First-principles data

- amorphous indium zinc oxide with an atomic In:Zn ratio of 1:2, Zn atom (bonded to 4 O; 3.80 Å from the defect) at an O vacancy holding one H (charge -1; as H on metal; the missing O was bonded to 3 Zn; nearest metals Zn at 1.7 Å, Zn at 1.7 Å, Zn at 2.8 Å, Zn at 3.1 Å and In at 3.1 Å): HSE06 on r2SCAN geometries (remark: such values missed their lab check; a learned potential made the glass; it may ionize in a larger cell; metals trap two of the electrons, and in HSE06 such forms are almost never as stable as charge +1; includes a lasting rearrangement of the glass) ⁶⁷Zn quadrupolar coupling constant C_Q -15.3 MHz
- Si(100)-(2×1):F with F–Si–Si–F dimers, C atom (in C4F5; bonded to 2 C and F) of reacted hexafluorobutadiene (split into C4F5 (on Si) and F (on Si)), coverage 0.85 × 10¹⁴ cm⁻²: r2SCAN on r2SCAN+rVV10 geometries (remark: other products may be lower) ground-state Bader charge of C 0.65 e, net Bader charge of the core-ionized carbon atom, core-hole charge included -0.52 e, increase in the adsorbate's Bader electron population with the core hole (an overestimate of the charge transfer) 0.18
- sapphire (Al2O3), S atom occupying an O lattice site (SO), charge +1, spin 1/2, about C2 symmetry, nucleus: Al with 5 O at 1.77 to 2.09 Å and 1 S at 2.28 Å, 2.28 Å from the atom with the most spin, mean of 2 alike: r2SCAN on HSE06 geometries (remark: this charge is never the stable one) ²⁷Al CQ -7.17 MHz, Voronoi spin population of the atom 0.014 electrons
- gas-phase formation of GeH3Cl and AlH(CH3)2 from GeH4 and Al(CH3)2Cl via ligand exchange: CCSD(T)//ωB97X-D3(BJ) (remark: not checked against measurements) molar reaction enthalpy ΔrH at T = 298 K 109.8 kJ/mol
- elementary step HBr* → Br* + H* over the Si-terminated (210) surface of HfSi (cell axes b < c < a): harmonic transition-state theory on rev-vdW-DF2 (remark: this method missed its lab check on barriers; the saddle is mainly another motion than the bond's breaking) log10(kf/s⁻¹) at 200 °C 12.9, log10(kf/s⁻¹) at 300 °C 12.9, log10(kf/s⁻¹) at 400 °C 12.9, base-10 logarithm of the per-site reverse rate constant in s⁻¹ at 300 °C and unit coverages 0.5, log₁₀ of the surface reaction probability per collision from the gas phase at 300 °C 0.0
- Ir_Si defect in the topmost plane of the Si-terminated (10-12) surface of TaSi2, off-site relaxation of Ir: rev-vdW-DF2 vertical position of Ir above the clean surface's outermost atoms 0.06 Å, off-site displacement of Ir 1.38 Å, minimum Ir–Si interatomic distance 2.29 Å, minimum Ir–Ta interatomic distance 2.60 Å, net charge on iridium (Bader partitioning) -1.49 e, maximum displacement of the host atoms 0.37 Å
- monoclinic ZrO2, Y-Ti pair (YZr–TiZr), charge 0, spin 1/2, about C1 symmetry, nucleus: Y with 7 O at 2.16 to 2.47 Å, part of the defect, 4.61 Å from the atom with the most spin: r2SCAN on HSE06 geometries (remark: a lower, rearranged state exists) Voronoi spin population of the atom 0.004 electrons
- pristine Al(111), band of the Al-Mo stretch of Mo bonded to three Al, two Cl and two O (mixed with the motion of the slab's own bonds; one mode per cell) at the reacting site after the step MoO2Cl2 → MoO2Cl* + Cl*, A_cell = 1.1 nm²: r2SCAN+rVV10 (remark: the product may have lower forms) ⟨d⟩ of the stretching bonds 2.596 Å, Cartesian spring constant between the bonded atoms along the internuclear axis 4.8 eV/Å²
- In-Ga-Zn oxide (amorphous, 1:2:1 metal atomic ratio), O atom (bonded to 2 Ga and 1 Zn at 1.84 to 1.97 Å), non-defective cell, melt-quench realization 6: r2SCAN with semicore states (remark: such values missed their lab check; a learned potential made the glass) ¹⁷O quadrupolar coupling constant C_Q 5.09 MHz
- anatase (TiO2), Mg atom occupying a Ti lattice site (MgTi), μ_tot(q = -1) = 1 μB, μ_tot(q = -2) = 0 μB: DFT (r2SCAN) (remark: one charge is never the lowest (negative U); from an extrapolated curve; such barriers missed their lab check, and real ones can be far lower) Marcus barrier for electron capture in charge state -1 0.37 eV
- WC [P-6m2], In on W's site: DFT (r2SCAN) partial charge on indium from Bader analysis 1.12 e, local magnetic moment on In 0 μB, trace of the relaxation volume tensor 5.0 Å3, nearest In–C separation 2.35 Å, nearest In–W separation 2.82 Å
- oxygen vacancy near the interface between Al2O3 and In-terminated InP(001), 3.3 Å into the amorphous Al2O3 from interface 2, the lower cation-terminated (001) face of InP against Al2O3, at a site bonded to 3 Al: hybrid DFT (HSE06) (remark: one site in one model) net spin magnetic moment in charge state +2 0.00 μB, R_min(Al-Al) across the vacancy (charge +2) 3.93 Å
- monoclinic HfO2(001) after amination, with bridge-bonded NH2 at 3.8 nm⁻² and bridge-bonded OH at 3.8 nm⁻², N atom (in F2N; bonded to 2 F, and to N of the surface) of reacted NF3 (split into F2N (on N) and F (on Hf)), coverage 0.95 × 10¹⁴ cm⁻²: PBEsol ΔSCF on r2SCAN+rVV10 geometries (remark: not checked against measurements; the surface is metastable, as it has a lower form; other products may be lower; less sure, as electrons probably drifted into a level that the hole pulls down) N 1s BE shift from N with 3 bonded F neighbors in NF3 vapor -4.61 eV
- amorphous Al2O3 film on a β-Ga2O3(-201) substrate, O atom (bonded to 3 Al at 1.73 to 2.15 Å; 4.5 Å from the defect's centre; 3.4 Å into the amorphous Al2O3 from the interface) at an O vacancy (charge 0; 2.6 Å into the amorphous Al2O3 from the interface) in a stack: HSE06 ΔSCF (remark: atoms' shifts narrowly missed their lab check; one small model of the interface; the glass has partly ordered) ΔEB(O 1s) relative to the same atom in the defect-free system -0.05 eV
- aqueous-phase Si-C bond scission by acidic hydrolysis (H3O⁺) in the Si(OH)3-CH2Si(OH)3 cluster model of SiC or SiCO, 3 additional explicit H₂O, etchant at 1 mol L⁻¹, alternative pathway (direct, no adduct) rather than the lowest found: PBE0-D3(BJ)/SMD//B3LYP-D4 (remark: this method missed its lab check; probably too high, as the hydronium must stay beside the bond) activation free energy at 25 °C (largest rise from the reactants or any earlier minimum) 156.7 kJ/mol
- GeSe2 glass, one Kr atom, bottleneck of one cell, d(center–nearest atom) = 2.32 Å in the unperturbed host, guest–host d_min = 3.37 Å for Kr···Se: PBE0-D3(BJ) on r2SCAN+rVV10 geometries (remark: not checked against measurements; a learned potential made the glass) bottleneck energy of the easiest permeation path through the glass, relative to the permeant in vacuum 0.72 eV, diffusion barrier (highest point on the lowest-barrier path through the glass, relative to the lowest-energy site) 1.02 eV